crystal; space group; case; method; result
LaNaSeSO8; P3m1; in the unit cell of LaAgSeSO8; evGW@r2SCAN; calculated smallest direct gap 8.636 eV
CdSnSSe; P63mc; -; DD-RSH-CAM; "calculated smallest direct gap 1.060 eV; median energy of the optical transitions 4.497 eV"